Formula & Symmetry & Theory & Result \\
\hline
AgMg3La8Si8 & P4/m & DFT-r2SCAN & compression modulus 65 GPa \\
Ru2ThGe2 & I4/mmm & DFT-r2SCAN & calculated energy band gap 0.00 eV \\
TeO3 & P21/m & r²SCAN+rVV10 & net magnetization 0.00 μB per atom \\
VTi2GaO8 (010) surface & Pc & r²SCAN+rVV10 & semilocal EA 6.47 eV; semilocal ionisation potential IP = E_vac − E_V 8.69 eV \\